[DFT (r2SCAN)] Σ = 11 (113) boundary in copper with oxygen segregated to the large-volume substitutional site in a supercell 4 times the base cell: segregation energy per defect = -0.0300 eV, excess volume = 0.417 Å